First-principles data

WC-type ZrSe in No. 187 was studied in DFT-PBEsol, where its C33 equals 253.4 GPa, its C44 equals 132.3 GPa, its VRH Poisson's ratio equals 0.247, its aggregate compressional wave velocity VP equals 5.724 km/s, its polycrystalline transverse sound velocity equals 3.317 km/s and its Debye temperature from elastic wave velocities equals 407.5 K.

Ba4AsI5 in Immm was studied in TPSS (remark: doubtful: it includes the strain energy of another functional's geometry), where its heat of formation equals -1.81 eV atom⁻¹.

Within optB88-vdW, ZrPdNiAl in P-6m2 is found to have a D(E) averaged from about 0.2 eV below to about 0.2 eV above EF of 0.689 states/eV per atom.

Within DFT (r2SCAN), CuMo3V4 in No. 123 is found to have a ρ of 8.246 g/cm³, a ⟨dNN⟩ of 2.621 Å, a lattice parameter along the a axis of 3.078 Å, a length of lattice vector c of 11.80 Å and an average distance from the Cu site to its 14 nearest neighbors of 2.770 Å.

Within hybrid DFT (HSE06), Ag4Cu4Ir in No. 139 is found to have an atomic volume of 14.7 A^3/atom.

Within v2-sregTM, VInF6 in No. 225 is found to have a spin polarization near the Fermi level of 100 % and a max. atomic spin moment ms of 1.852 Bohr magnetons.

Within DFT (r2SCAN), Ni3CoSiGe in No. 156 (at 9 GPa) is found to have a volumetric change of -3.731 %.

Mo2ZrO8 in No. 164 (-1% uniaxial strain along [1-100]) was studied in AK13 (remark: doubtful), where its directionally averaged hole effective mass (harmonic mean) equals 5.372 m_e.